Calculated properties

Compound & Symmetry & Case & Method & Remark & Result \\
\hline
Mo1 S2 Se2 Ti1 & Pm, monoclinic & S-site I (site 3 of 4), 25% I-doped & r²SCAN+rVV10 & - & DOS near E$_{F}$ (about ±0.4 eV) 0.577 states/eV per atom \\
Hf2 N1 & Pnnm, orthorhombic & neutral N vacancy, calculated in a cell of 24 atoms & HSE06 & - & DOS near E$_{F}$ (about ±0.4 eV) 0.337 states/eV per atom \\
gupeiite (Fe$_{3}$Si) & - & Fe-site vanadium (next to 8 Fe), 1-in-24 replacement & r²SCAN & doubtful & DOS near E$_{F}$ (about ±0.4 eV) 0.731 states/eV per atom; spin polarization ratio near the Fermi energy -37.29 %; total magnetic moment per cell 47 μB; largest local magnetic moment (spin contribution) 2.667 μB \\
D022 NbPd3 & I4/mmm & Ta substituting for Nb, 1 in 9 & HSE12s & - & DOS near E$_{F}$ (about ±0.4 eV) 0.364 states/eV per atom \\